Calculated properties

Task: estimate the r2SCAN+SOC result for monoclinic AuCu2Sn4 intermetallic (C2/m, monoclinic) (remark: doubtful: it includes the strain energy of another functional's geometry).
Answer: ΔH_f 0.0 eV per atom

Q: What does HSE06 give for SnPb2STe2 (C2/m) (C2/m order)?
A: The calculated band gap is 0.4 eV.